## α-cristobalite SiO<sub>2</sub>(101) with a single-silanol density of 4.9 nm⁻², band of the O-H stretch of hydrogen-bonded OH bonded to Si (the higher in wavenumber of 2 such; one mode per cell) at the reacting site after the step O-SiMe3* + ZrCp(NMe2)3 → O-Zr(C5H5)(NMe2)2* + SiMe3(NMe2) (earlier: SiMe3(NMe2) binds at O-H and loses NMe2 as HNMe2), in-plane cell area of 1.6 nm²
rev-vdW-DF2 results
remark: not checked against measurements; the product may have lower forms
infrared intensity (per cell, field normal to the surface): 17 km/mol

## (NH<sub>2</sub> + H)/Si(100)-(2×1) with one pair on every dimer and all pairs oriented alike along the row, band of the wag of NH2 bonded to Si (the higher in wavenumber of 2 such; one mode per cell) at the reacting site after the step N-H* + MoO2Cl2 → N-MoO2Cl* + HCl, in-plane cell area of 1.2 nm²
r2SCAN+rVV10 results
remark: not checked against measurements; the product may have lower forms
infrared intensity (per cell, field normal to the surface): 25 km/mol

## hydroxylated α-Al<sub>2</sub>O<sub>3</sub>(0001) surface with 15.3 bridging OH groups per nm², band of the symmetric Si-C stretch of CH3 bonded to Si (one mode per cell) at the reacting site before the step O-SiMe3* + Al2Me6 → O-Al2Me5* + SiMe4 (earlier: SiMe3(NMe2) binds at O-H and loses NMe2 as HNMe2), in-plane cell area of 1.4 nm²
PBEsol results
remark: not checked against measurements; rough, from few k-points
infrared intensity (per cell, summed over both in-plane directions): 45 km/mol

## β-Si3N4(0001) with 6.0 NH2 and 6.0 NH per nm², band of the N-H stretch of hydrogen-bonded NH bonded to two Si (one mode per cell) at the reacting site after the step N-H* + B2H6 → N-B2H5* + H2, 1.5 nm² cell
r2SCAN+rVV10 results
remark: not checked against measurements; the product may have lower forms
infrared intensity (per cell, field normal to the surface): 19 km/mol

## m-HfO<sub>2</sub>(-111) surface without adsorbates, band of the symmetric Mo-F stretch of F bonded to Mo (one mode per cell) at the reacting site after the step MoF6 → MoF5* + F*, in-plane cell area of 1.3 nm²
r2SCAN+rVV10 results
remark: not checked against measurements; other bonds also changed, which the equation doesn't show; the product may have lower forms
infrared intensity (per cell, field normal to the surface): 68 km/mol